We ran rev-vdW-DF2 on atomic fluorine occupying a subsurface interstice of nickel/silicon-terminated NiSi(010) (axes b < a < c, 1.7 F atoms/nm², most stable site up to 2.15 Å deep) (remark: metastable, as a structure with a displaced host atom lies lower) and found that its vibrational frequency of F in the fixed host (lowest of three modes) is 172 cm⁻¹, its vibrational frequency of F in the fixed host (middle of three modes) is 245 cm⁻¹ and its vibrational frequency of F in the fixed host (highest of three modes) is 469 cm⁻¹.